Calculated properties

clean α-Al$_2$O$_3$(0001) surface, reaction SiCl3* → SiCl2* + Cl* (further dissociation; following Si2Cl6 → SiCl3* + SiCl3*; the grafted Si is bonded to one O of the surface; SiCl3 = trichlorosilyl), 1.37 nm² supercell by r²SCAN+rVV10 -> d(Si–O) at the TS (bond formed) 1.66 Å, R(Si-Cl) in the transition-state geometry, bond broken 3.06 Å, lower-bound estimate of the transition structure's imaginary frequency 44 cm⁻¹
β-Si$_3$N$_4$(0001) (OH: 6.0 nm⁻², NH: 6.0 nm⁻²), etch step (*N)Si(OH)3 + H2O(g) → *NH + Si(OH)4(g) (H2O breaking the last Si-N back bond; once the site has reacted with 2 H2O), cell area 1.50 nm² by r²SCAN+rVV10 (remark: the reference surface relaxed to a lower form; the surface is metastable, as it has a lower form) -> Si-O distance at the transition state (a bond that the reaction forms) 1.83 Å, N-H distance at the transition state (a bond that the reaction forms) 1.23 Å, oxygen–hydrogen separation in the transition state for the bond that breaks 1.31 Å, silicon–nitrogen separation in the transition state for the bond that breaks 1.96 Å, TS imag. freq. (lower limit) 867 cm⁻¹